{"formula": "LaPdAgGa₂", "sg": "I4̄m2, tetragonal", "xc": "r2SCAN", "heat of formation [eV per atom]": -0.62}
{"formula": "Na₂GeBr₂Cl₂", "sg": "Cmmm, orthorhombic", "xc": "revTPSS", "hole effective mass (harmonic mean over directions) [m₀]": 1.155}
{"formula": "Mn₂RhGe", "sg": "P4/mmm, tetragonal", "xc": "r²SCAN+SOC", "net magnetic moment μ [μB per atom]": 1.90}
{"formula": "Ga4P2AsSb", "sg": "P3m1", "xc": "GFN1-xTB (tight binding)", "Hill shear modulus [GPa]": 27.67, "Young's modulus (Voigt–Reuss–Hill average) [GPa]": 72.31, "C11 [GPa]": 99.96, "C12 [GPa]": 49.93, "C13 [GPa]": 32.41, "C33 [GPa]": 132.3}